DFT results

| Formula | System | Theory | Remark | 1σ width of the O 1s core-level shift (CLS) distribution for 23 sites [eV] |
|---|---|---|---|---|
| underdense amorphous InGaZnO₄ of density 4.75 g/cm³ | O atom (of those within 4 Å) whose 1s level changes most at an O vacancy holding one H (charge +1) | HSE06 ΔSCF on r2SCAN geometries | not checked against measurements; a learned potential made the glass; some sites include a lasting rearrangement of the glass | 0.37 |